## Cd3MnTe4 in Pmm2, No. 25
r²SCAN results
compression modulus: 40 GPa

## BaAl2Sb2O7 (0001) surface in R32, No. 155
r²SCAN results
surface energy: 0.65 J/m2

## RuO4 in P-43n
r²SCAN+rVV10 results
G-modulus: 12 GPa
Young's modulus E: 29 GPa

## Cu2Al2Te3Se in C2, No. 5
HSE06+D3 results
E_form: -0.48 eV per atom

## Ca2ZrF8 in I-42m, No. 121
r²SCAN results
E_form: -4.15 eV per atom

## SrGa12O19 in P63mc, No. 186
r²SCAN results
magnetic moment: 0.00 Bohr magnetons per atom

## SnVO4 in I41md, No. 109, temperature: 1200
PET-OMat corrected by r²SCAN, by classical dynamics at 300 K results
linear CTE at 300 K (MD, DFT-corrected potential): 8.7 10⁻⁶/K

## Ni8GeSi7 in P-1, No. 2
r²SCAN results
computed electronic band gap: 0.00 eV